First-principles data

We ran r2SCAN ΔSCF on r2SCAN+rVV10 geometries on a Cl atom (bonded to Si of the surface) of reacted Cl2 (split into CH3Cl (with CH3 from the slab, with no bond to the surface) and Cl (on Si)) on α-cristobalite SiO2(101) with OSiMe3 and OH coverages of 2.4 and 2.4 nm⁻² (adsorbed at an areal density of 0.61/nm²) (remark: not checked against measurements; one of several forms of this termination; other products may be lower) and found that its chemical shift ΔE_b of the chlorine 2p3/2 binding energy relative to chlorine bonded to chlorine in Cl2 vapour is -3.51 eV, its initial-state term of ΔE_B(Cl 2p3/2) relative to Cl bonded to Cl in gaseous Cl2 is -2.32 eV and its screening contribution to the Cl 2p3/2 binding energy shift vs. Cl bonded to Cl in gaseous Cl2 is -1.19 eV.

We ran HSE06 on r2SCAN geometries on an O atom (bonded to 2 Ga and 1 Zn; 3.87 Å from the defect) at an O vacancy (charge 0; the missing O was bonded to 3 Ga; nearest metals Ga at 1.6 Å, Ga at 1.6 Å, Ga at 2.3 Å, Ga at 3.3 Å and Ga at 3.7 Å) in gallium zinc oxide (amorphous, 5 Ga per 1 Zn) (remark: such values missed their lab check; a learned potential made the glass) and found that its ¹⁷O quadrupole coupling C_Q (eQV_zz/h) is 4.37 MHz.